{"compound": "monoclinic Li3(TeO3)(OH)", "space_group": "P21/m", "system": "holes", "method": "HSE06+SOC", "S at carrier concentration 1e+18 cm⁻³ and T = 600 K [μV K⁻¹]": 730, "S at carrier concentration 1e+19 cm⁻³ and T = 600 K [μV K⁻¹]": 532, "S at carrier concentration 1e+20 cm⁻³ and T = 600 K [μV K⁻¹]": 335, "S at carrier concentration 1e+21 cm⁻³ and T = 600 K [μV K⁻¹]": 152}